First-principles data

tetragonal AuCu$_{2}$In (space group P4/mmm, tetragonal) by r²SCAN => E$_{f}$ -0.06 eV atom⁻¹
rhombohedral CdLa$_{2}$PbO$_{6}$ (space group R3, rhombohedral) by DSH => theoretical lowest direct bandgap 3.619 eV
SrAl2Te4 (space group I422) by r2SCAN+D3(BJ) => E$_{f}$ -0.99 eV atom⁻¹
NaLi3Zr2Se6 (space group C2) by r²SCAN => E$_{f}$ -1.54 eV atom⁻¹
TeSe2 (space group R-3m), +0.5% uniaxial strain along [1-100] by rev-vdW-DF2 (remark: without LO-TO splitting) => highest Γ-point phonon frequency 209 cm^-1
InAuSb2 (space group P3m1) by PET-OMAD-S (machine-learned potential) => E$_{f}$ 0.12 eV atom⁻¹
rhombohedral RaGa$_{2}$H$_{6}$ (space group R3m, rhombohedral) by LDA+SOC => theoretical E$_{gap}$ 2.33 eV
Ca3SeC3 (space group P-6m2) by HSE => E$_{f}$ -0.66 eV atom⁻¹
tetragonal Ta$_{2}$Co (space group I4/mcm, tetragonal), +2% biaxial strain in the (110) plane by HSE (remark: doubtful: the average over energy may be far from the value at the Fermi level itself, and can even change the other way) => density of states within about 0.2 eV of the Fermi energy 0.634 states/eV per atom
Heusler Co2MnSb (space group Fm-3m), at 1.5 GPa by r²SCAN => min. optical phonon freq. at Γ (imag. as negative) 202.2 cm^-1
tetragonal Cu$_{2}$STe (space group P$\bar{4}$m2, tetragonal) by HSE => E$_{f}$ -0.11 eV atom⁻¹
Ga2Al4N5P (space group P3m1) by HSE => min. optical phonon freq. at Γ (imag. as negative) 72.98 cm^-1